According to DD-RSH-CAM, C22H14N2 (P21/c, monoclinic) has a calculated band gap of 3.7 eV.
At the PBEsol level, Sr3PSb (Pmmn, orthorhombic) shows a median optical excitation energy of 2.930 eV.
At the HSE06 level, W3VNb2 (P4/mmm, tetragonal) shows an average volume per atom of 16 Å³ per atom.
According to SevenNet-l3i5 (machine-learned potential), Fe4NbHf3 (P4/mmm, tetragonal) has a Voigt–Reuss–Hill shear modulus of 32.81 GPa, a modulus of elasticity (Hill average) of 92.95 GPa, a C11 of 259.4 GPa, a C12 of 145.8 GPa, a C13 of 153.1 GPa and a C33 of 251.9 GPa.
At the PBEsol+DMFT level, CoIrRu (P3m1, trigonal) shows a max. long-lived d moment (PM state) of 0.640 μB, a largest instantaneous d-shell magnetic moment of 1.603 μB and a quasiparticle mass enhancement of 1.710.
At the SevenNet-l3i5 (machine-learned potential) level, Al3In3P2As4 (P3m1, trigonal) shows a formation energy from the elements of -0.4 eV per atom.
According to PBEsol, Nb4Ni3Rh (Pmmm) has an average DOS within approximately ±0.2 eV of the Fermi level of 0.873 states/eV per atom, a Voigt–Reuss–Hill shear modulus of 64.19 GPa, a modulus of elasticity (Hill average) of 175.4 GPa, a Poisson's ratio νH in the Hill approximation of 0.366, a longitudinal sound speed in the polycrystalline material of 5.645 km/s and a S-wave velocity of the polycrystalline material of 2.596 km/s.
At the BLYP level, SnInMgSb (P4mm, tetragonal) shows a formation energy from the elements of 0.0 eV per atom.
At the HSE06 level, BiInNa2I6 (R3, rhombohedral) (-0.5% biaxial strain in the (0001) plane) (remark: doubtful) shows an electron effective mass of 0.59 m_e.
At the HSE06 level, Pt5LaAs (P4/mmm, tetragonal) shows an average DOS within approximately ±0.2 eV of the Fermi level of 0.299 states/eV per atom.
According to r2SCAN, ZrAuPb (Pnma) (on the lattice of ZrAuSn) has an average DOS within approximately ±0.4 eV of the Fermi level of 0.374 states/eV per atom.
According to HSE06, LuY3La2O9 (P3m1, trigonal) has an average volume per atom of 14 Å³ per atom.
At the r2SCAN level, YLa3Cd2O8 (Amm2, orthorhombic) shows a calculated band gap of 1.1 eV.
At the r2SCAN level, Sr2RuZnO6 (C2/m) shows a unit-cell parameter a of 9.645 Å, a b lattice parameter of 5.563 Å, a unit-cell edge length c of 5.631 Å, a density of 5.914 g/cm³, an average nearest-neighbor distance of 2.054 Å and an angle between the a and c axes of the conventional cell of 125.5 deg.
At the PBEsol level, SnFe5 (Cmmm, orthorhombic) shows a density of 8.870 g/cm³, an average nearest-neighbor distance of 2.449 Å, a unit-cell parameter a of 3.048 Å, a b lattice parameter of 12.03 Å, a unit-cell edge length c of 4.066 Å and an average Sn-site bond length (8 nearest neighbors) of 2.581 Å.
According to AM05, CuCo2Ca2 (Immm, orthorhombic) has an average DOS within approximately ±0.2 eV of the Fermi level of 0.942 states/eV per atom, a spin polarization near the Fermi level of -46.81 % and a largest single-site spin moment (m_max) of 0.998 μB.